First-principles data

missing O atom near the interface of Al-doped HfO2/SiO2 on an Si(001) substrate, 0.8 Å into the amorphous SiO2 from interface 2, the first interface of SiO2 with HfO2, total charge 0, reaction: Si-Si + HF → Si-F + H-Si
functional: DFT-r2SCAN
remark: one path at one site in one model; may include a change elsewhere in the stack; only H's modes are counted, with one too many at the saddle; not checked against measurements
ΔE_ZPE‡ (forward, H): -0.036 eV
ΔZPE of the forward barrier for D: -0.026 eV
zero-point correction to the reverse barrier with hydrogen: 0.008 eV
ZPE correction to the reverse activation energy (D): 0.005 eV
zero-point energy correction to the reaction energy, with hydrogen: -0.044 eV
zero-point vibrational energy (ZPVE) correction to the energy of reaction, deuterium case: -0.031 eV